formula  symmetry  functional  bulk modulus [GPa]
K3Ca2BiO6 (potassium calcium bismuth oxide)  C2/m, #12  r2SCAN  75
CuPtF6 (copper platinum fluoride)  P-1, #2  r2SCAN  45
β-UNiO4  -  r2SCAN+U  122
CdSb2  P-3m1  r2SCAN+D4  47
Ag3ZnIn intermetallic  P213, #198  PBEsol  98
Y2MgNi2 intermetallic  P4/mbm, #127  r2SCAN  74
Ti5Nb3 intermetallic  P4/mmm, #123  r2SCAN  112
Bi2MgTe4 (bismuth magnesium telluride)  R-3m, #166  r2SCAN  22